Computed values

Zn8La4C4As3P in I4mm
functional: PBE
energy of mixing from Zn2LaCP and Zn2LaCAs in the P4mm structure: 0.885 meV/atom